[DFT (PBE)] CdMnTe2 (I-42d), at 1.5 GPa (remark: doubtful: it includes the strain energy of another functional's geometry): relative enthalpy ΔH vs. the P3m1 polymorph = -12.41 meV/atom